DFT results

Si GB diffusion in fcc Rh (along the Σ3(111)[11̄0] STGB) / r2SCAN (remark: this method missed its lab check) / migration barrier of the Si_Rh–V_Rh complex in the [11̄0] direction: 1.05 eV / migration barrier of the Si_Rh–V_Rh complex in the [112̄] direction: 1.05 eV